Calculations on wurtzite-derived CdGeN2 with DFT-r2SCAN yield a net magnetization of 0.0 μB per atom.

Calculations on Zr3P (space group P42/n) with DFT-r2SCAN yield a net magnetization of 0.0 μB per atom.

Calculations on Tl2Ga4O9 (space group P63/mcm) with r²SCAN+rVV10 yield a net magnetization of 0.0 μB per atom.

With DFT-r2SCAN, we obtain for Ti3InB4 (space group P-6m2) a net magnetization of 0.0 μB per atom.

Calculations on Ta4Ni4B3 (space group P-6m2) with DFT-r2SCAN yield a net magnetization of 0.0 μB per atom.

Calculations on In2TeO6 (space group P321) with DFT-r2SCAN yield a net magnetization of 0.0 μB per atom.

With DFT-r2SCAN, we obtain for CaCo2O4 (space group Cmcm) (remark: the magnetic order is undecided) a net magnetization of 0.0 μB per atom.

With r²SCAN+rVV10, we obtain for Cd3InNS3 (space group Pmn21) a net magnetization of 0.0 μB per atom.

With DFT-r2SCAN, we obtain for Zn8TeSe2S5 (space group C2) a net magnetization of 0.0 μB per atom.

With DFT-r2SCAN, we obtain for Na4Mg3CdZn4Al4S16 (space group I-4) a net magnetization of 0.0 μB per atom.

With DFT-r2SCAN, we obtain for ZnInNS (space group Pna21) a net magnetization of 0.0 μB per atom.

With r²SCAN+rVV10, we obtain for w-BN a net magnetization of 0.0 μB per atom.

Calculations on V5B6 (space group Amm2) with DFT-r2SCAN yield a net magnetization of 0.0 μB per atom.

Calculations on DyZrP2 (space group R-3m) with DFT-r2SCAN (remark: 4f moments left out) yield a net magnetization of 0.0 μB per atom.

Calculations on Na2SrLa2ZrTi2O11 (space group P4bm) with DFT-r2SCAN yield a net magnetization of 0.0 μB per atom.

With DFT-r2SCAN, we obtain for NbMo2BC (space group Cmcm) a net magnetization of 0.0 μB per atom.

Calculations on SiO2 (space group P61) with DFT-r2SCAN yield a net magnetization of 0.0 μB per atom.

With r²SCAN+rVV10, we obtain for CuSn2As3 (space group Cc) a net magnetization of 0.0 μB per atom.

With DFT-r2SCAN, we obtain for La3Ti4O12 (space group R-3c) a net magnetization of 0.0 μB per atom.

With DFT-r2SCAN, we obtain for Hf6ZnAl (space group Fm-3m) a net magnetization of 0.0 μB per atom.

With DFT-r2SCAN, we obtain for Zr2Ta3Si (space group P63/mmc) a net magnetization of 0.0 μB per atom.

Calculations on WO3 (space group Fd-3m) with DFT-r2SCAN yield a net magnetization of 0.0 μB per atom.

With vdW-DF-cx, we obtain for Mg2Zr2N (space group P-3m1) a net magnetization of 0.0 μB per atom.

With DFT-r2SCAN, we obtain for W2Be (space group I4/mcm) a net magnetization of 0.0 μB per atom.